Computed values

Formula & System & Theory & Remark & Optical permittivity along a & Optical permittivity along b & Optical permittivity along c \\
\hline
perovskite-phase BaSnO$_3$ & biaxially strained (001) film, ε = -2%, space group I4/mcm, pseudo-cubic frame with a ≤ b & PBEsol on r²SCAN+rVV10 geometries & this method missed its lab check & 4.77 & 4.77 & 4.84 \\
(111) SrTiO$_3$/SrSnO$_3$ perovskite SL & layers 3 and 1 cation planes thick, unstressed C2/m cell, pseudo-cubic axes ordered a ≤ b ≤ c & PBEsol & the same calculation in PBEsol on the r2SCAN+rVV10 structure missed its lab check; its symmetry isn't settled & 5.60 & 5.60 & 5.60 \\
Sc-doped, O-deficient anatase TiO$_2$ (2 Sc_Ti + 1 V_O in 16 f.u.) & stress-free Pm cell, most stable ordering found, in the frame of the ideal anatase cell with a ≤ b & PBEsol on r²SCAN+rVV10 geometries & this method missed its lab check & 6.34 & 6.05 & 5.77 \\
(Ga + Sb)-doped rutile TiO$_2$ (8-f.u. cell, Ti sites substituted with 4 Ga and 4 Sb) & lowest-energy configuration found, zero stress, space group P$\bar{4}$21m, axes of the ideal rutile cell with a ≤ b & PBEsol on r²SCAN+rVV10 geometries & this method missed its lab check & 4.47 & 4.47 & 4.78 \\
perovskite-phase SrTiO$_3$ with Zr occupying 1 of the Ti sites in 4 formula units & fully strained (001) epi film on LaNiO$_3$, SG P4, pc axes a ≤ b & LDA & the same calculation in PBEsol on the r2SCAN+rVV10 structure missed its lab check; for one orientation of the dopants & 5.78 & 5.78 & 5.34 \\
rutile TiO$_2$ with 1 Al_Ti and 1 H_i per 8-f.u. cell & coherent epitaxial (101) film on IrO$_2$, most stable of the arrangements tested, P1 structure, in the ideal rutile frame & LDA & the same calculation in PBEsol on the r2SCAN+rVV10 structure missed its lab check; for one orientation of the dopants & 6.78 & 6.48 & 7.62 \\
rutile TiO2 with 1 Be for Ti and 1 O vacancy in 12 formula units & lowest arrangement found, stress-free, space group P1, the ideal rutile cell's axes a ≤ b & PBEsol on r²SCAN+rVV10 geometries & this method missed its lab check & 6.39 & 6.34 & 7.52 \\
anatase TiO2 with 4 F for O and 1 Ti vacancy in 16 formula units & lowest arrangement found, stress-free, space group C2, the ideal anatase cell's axes a ≤ b & PBEsol & the same calculation in PBEsol on the r2SCAN+rVV10 structure missed its lab check & 6.10 & 6.10 & 5.72 \\
anatase-phase TiO$_2$ in which 1 Y and 1 P replace Ti atoms in a cell of 8 formula units & lowest-energy arrangement identified, unstressed, Cm, a ≤ b in the ideal anatase setting & PBEsol & the same calculation in PBEsol on the r2SCAN+rVV10 structure missed its lab check; the anatase cell is partly reconstructed & 5.96 & 5.87 & 5.11 \\
RP-type layered perovskite Ca$_3$Ti$_2$O$_7$ & (001) film at -2% biaxial strain, space group Cmc21, the ideal Ruddlesden-Popper cell's axes a ≤ b & PBEsol & the same calculation in PBEsol on the r2SCAN+rVV10 structure missed its lab check & 5.60 & 5.60 & 5.26 \\
CaTiO$_3$ perovskite containing 1 calcium vacancy and 1 oxygen vacancy per 8 formula units & lowest in energy of the configurations tested, no applied stress, space group Pm, referred to pseudocubic axes a ≤ b ≤ c & LDA & the same calculation in PBEsol on the r2SCAN+rVV10 structure missed its lab check; functionals give different space groups & 5.91 & 5.94 & 5.74 \\
anatase-phase TiO$_2$ in which 1 Zn and 2 Ta replace Ti atoms in a cell of 8 formula units & lowest-energy arrangement identified, unstressed, Cm, a ≤ b in the ideal anatase setting & PBEsol & the same calculation in PBEsol on the r2SCAN+rVV10 structure missed its lab check & 6.19 & 6.13 & 5.57 \\